At the r2SCAN level, BaCa2Al (P4mm) shows a partial DOS of Ba 5d states at EF per eV and Ba atom of 0.66, a partial DOS of Ca 3d states at EF per eV and Ca atom of 0.39 and a partial DOS of Al 3p states at EF per eV and Al atom of 0.54.
At the r2SCAN level, YNiZn4 (P-6m2) shows a partial DOS of Y 4d states at EF per eV and Y atom of 1.12, a partial DOS of Ni 3d states at EF per eV and Ni atom of 0.67 and a partial DOS of Zn 3d states at EF per eV and Zn atom of 0.011.
At the r²SCAN+U level, Ca2FeO4 (Pbam) shows a partial DOS of Ca 3d states at EF per eV and Ca atom of 0.001, a partial DOS of Fe 3d states at EF per eV and Fe atom of 0.032 and a partial DOS of O 2p states at EF per eV and O atom of 0.041.
At the r2SCAN level, BaMgGe (P4/nmm) shows a partial DOS of Ba 5d states at EF per eV and Ba atom of 0.074, a partial DOS of Ge 4s states at EF per eV and Ge atom of 0.001 and a partial DOS of Ge 4p states at EF per eV and Ge atom of 0.14.
At the r2SCAN level, Co3NiGa4 (P4/mmm) shows a partial DOS of Co 3d states at EF per eV and Co atom of 0.51, a partial DOS of Ni 3d states at EF per eV and Ni atom of 0.47, a partial DOS of Ga 4s states at EF per eV and Ga atom of 0.020 and a partial DOS of Ga 4p states at EF per eV and Ga atom of 0.15.
At the r2SCAN level, Mn2Co2Ni2InGa (P-4m2) shows a partial DOS of Ga 4p states at EF per eV and Ga atom of 0.20.
At the r²SCAN+rVV10 level, Ge2SbSe3 (P21/m) shows a partial DOS of Ge 4s states at EF per eV and Ge atom of 0.089, a partial DOS of Ge 4p states at EF per eV and Ge atom of 0.090, a partial DOS of Sb 5s states at EF per eV and Sb atom of 0.014, a partial DOS of Sb 5p states at EF per eV and Sb atom of 0.31 and a partial DOS of Se 4p states at EF per eV and Se atom of 0.19.
At the r2SCAN level, Gd2AgSi3 (Imm2) shows a partial DOS of Gd 5d states at EF per eV and Gd atom of 0.60, a partial DOS of Gd 4f states at EF per eV and Gd atom of 0.047, a partial DOS of Ag 4d states at EF per eV and Ag atom of 0.050 and a partial DOS of Si 3p states at EF per eV and Si atom of 0.17.